Simulation summary

removal of one chlorine atom from an isolated ScCl₃(C₂H₄) molecule to leave ScCl₂(C₂H₄); ωB97M-V//ωB97X-D3(BJ) (remark: not checked against measurements); bond cleavage energy at 0 K 4.51 eV
gas-phase dissociation Ti(iPr)Cl3 → Ti(iPr)Cl2 + Cl; ωB97M-V//ωB97X-D3(BJ) (remark: not checked against measurements); bond cleavage energy at 0 K 4.13 eV
the gas-phase dissociation phenol → C6H5O (SMILES Oc1[c]cccc1) + H; B2GP-PLYP-D3(BJ)//ωB97X-D3(BJ) (remark: not checked against measurements); bond cleavage energy at 0 K 4.77 eV
gas-phase dissociation AsMe2Ph → AsMePh + CH3; B2GP-PLYP-D3(BJ)//ωB97X-D3(BJ) (remark: not checked against measurements); bond cleavage energy at 0 K 2.65 eV
gas-phase dissociation HCOOMe → CH2OCHO + H, parent molecule: methyl formate; B2GP-PLYP-D3(BJ)//ωB97X-D3(BJ) (remark: not checked against measurements); bond cleavage energy at 0 K 4.13 eV
removal of one oxygen atom from an isolated PbOF₂ molecule to leave PbF₂; PBE0-D3(BJ)//ωB97X-D3(BJ) (remark: not checked against measurements); bond cleavage energy at 0 K 0.46 eV
removal of one hydrogen atom from an isolated HNO₃ molecule to leave NO₃, parent molecule: nitric acid; PBE0-D3(BJ)//ωB97X-D3(BJ) (remark: not checked against measurements); bond cleavage energy at 0 K 4.17 eV
gas-phase dissociation BCl2(OMe) → BCl2 + OCH3; B2GP-PLYP-D3(BJ)//ωB97X-D3(BJ) (remark: not checked against measurements); bond cleavage energy at 0 K 5.80 eV
gas-phase dissociation SiMe(NMe2)3 → SiMe(NMe2)2 + NMe2; ωB97M-V//ωB97X-D3(BJ) (remark: not checked against measurements); bond cleavage energy at 0 K 4.27 eV
gas-phase dissociation Sn(OEt) → Sn + OEt; ωB97M-V//ωB97X-D3(BJ) (remark: not checked against measurements; an atom's spin-orbit lowering may be too small; a structure keeps a stray imaginary mode); bond cleavage energy at 0 K 3.07 eV
VO(OH)₂ + OH dissociation channel of the isolated VO(OH)₃ molecule; B2GP-PLYP-D3(BJ)//ωB97X-D3(BJ) (remark: not checked against measurements); bond cleavage energy at 0 K 4.37 eV
separation of gas-phase Mn(OAc) into neutral Mn and OAc fragments; CCSD(T)//ωB97X-D3(BJ) (remark: not checked against measurements); bond cleavage energy at 0 K 3.83 eV